[rev-vdW-DF2//r2SCAN+rVV10] amorphous Al2O3 film surface carrying 7.2 fluorine atoms per nm², reaction AlH2* + F* + H2(g) → AlH3* + HF(g) at a top Al atom (originally bonded to 2 O and 2 F), surface area of 1.11 nm² per cell (remark: not checked against measurements; a state may be metastable; one patch of a glass that a learned potential made; the surface is metastable, as it has a lower form): reaction energy of the ligand's uptake = 2.40 eV
[ωB97M-V//r2SCAN+rVV10] F-terminated m-HfO2(-111) (18.3 F nm⁻²), reaction Hf* + pyridine(g) → Hf(py)* (py = pyridine) at a top Hf atom (originally bonded to already come out onto the surface, 6.3 Å from its site, and has 6 F), with surface reconstruction, 1.31 nm² surface cell (remark: not checked against measurements; the surface has many rebuilt forms, and lower ones may exist; the surface is metastable, as it has a lower form): reaction energy of the ligand's uptake = -1.80 eV